DFT results

Compound; Symmetry; Functional; Shear modulus μ [GPa]; Modulus of elasticity [GPa]; Poisson's ratio; Mass density [g/cm^3]; K [GPa]; Universal anisotropy
La2PtCu3Ga4; P-4m2; r²SCAN; 34.8; 93.6; 0.34; 8.41; 99.0; 0.74
Au8Al3; R-3c; r²SCAN; 37.4; 103; 0.38; 14.9; 144; 0.13
Zr6GaP2; P-62m; r²SCAN; 75.1; 190; 0.26; 6.47; 133; 0.09
TiNi2B4; Immm; r²SCAN; 170; 420; 0.23; 6.04; 262; 0.15
Li2RuO3; C2/m; r²SCAN; 81.4; 202; 0.24; 5.18; 126; 0.59
Y2GaAl2; C2/m; r²SCAN; 50.8; 124; 0.22; 4.49; 74.7; 0.46
BaPO3F; P2_1/c; r²SCAN; 23.7; 62.1; 0.31; 4.34; 54.1; 0.59
CaMg6In4; P-6m2; r²SCAN; 15.5; 41.5; 0.34; 3.91; 41.9; 1.2
Ir7Zn5B3; Pmma; r²SCAN; 94.7; 251; 0.33; 15.2; 241; 0.26
Y2ScSb3; C2/m; r²SCAN+rVV10; 40.7; 102; 0.25; 5.79; 67.4; 1.1
ScAl7; Fm-3m; r²SCAN; 42.8; 111; 0.29; 2.91; 89.5; 0.01
LaY3Sb4; Cmmm; r²SCAN+rVV10; 38.5; 95.9; 0.25; 6.00; 63.2; 1.2